Formula, Symmetry, System, Method, Result
Sr10MnRu4O20, "I4/m, no. 87", -, r²SCAN, calculated energy band gap 0.00 eV
Hf5Te4, I4/m, (210) surface, r²SCAN, work function Φ 3.41 eV
AgIn2PS2, "I-4m2, no. 119", -, r2SCAN+rVV10, B_0 65 GPa
MgZr4C3, "R-3m, no. 166", -, anisotropic Eliashberg theory in r2SCAN, "T_c (anisotropic Eliashberg, r2SCAN, any SOC correction included) 0.0 K"
lithium aluminate, "P4_12_12, no. 92", (103) surface plane, r²SCAN, surface energy per unit area 1.60 J/m²
NiB, Cmcm, -, "phonons alone in r2SCAN, at 300 K", "r2SCAN electron mean free path at 300 K, including any spin-orbit correction 12.2 nm; intrinsic (phonon-limited) resistivity ρ_e-ph at T = 300 K (r²SCAN plus SOC correction, if any) 9.63 uOhm cm"
thortveitite-type Cd2As2O7, C2/m, -, "HSE06, on the structure from r2SCANh", high-frequency dielectric constant (HSE06) 3.20
SnGeO4, "I4_1md, no. 109", -, r2SCAN+rVV10, E_form -1.88 eV per atom
Cu4SnGe, Cmcm, -, r²SCAN, shear elastic modulus 47 GPa; Young's modulus 125 GPa
LiMnVF6, "P321, no. 150", -, r2SCAN+U, net magnetization 0.48 μB/atom
Mg2In2S5, P-3m1, -, Boltzmann equation in the hybrid HSE06+D3, "κ_L,max/κ_L,min (HSE06, 300 K) 5.01; HSE06 BTE fraction of phonon thermal conductivity arising from intermode tunneling at 300 K 2.70 %; mean phonon Γ/ω (HSE06, 300 K) 2.1 %; HSE06 lattice thermal conductivity along the least conductive direction at 300 K 1.85 W/(m·K); mean phonon thermal conductivity at 300 K from Boltzmann transport with the HSE06 hybrid functional 6.79 W/(m·K)"
Sc3Ga5O12, "Ia-3d, no. 230", -, r²SCAN, E_form -2.70 eV per atom
Rb3Pd4F12, "R-3m, no. 166", -, r²SCAN, net magnetization 0.03 μB/atom
lithium orthotitanate, "Cmcm, no. 63", -, r2SCAN+rVV10, E_form -2.61 eV per atom
ScSbTe3, Pnma, -, derived from perturbation theory for the dielectric response (r2SCAN), maximum principal refractive index n_max 3.79; average Sb BEC 3.48 e
W3Ge4, "I4/mmm, no. 139", (112) surface plane, r²SCAN, surface energy per unit area 1.83 J/m²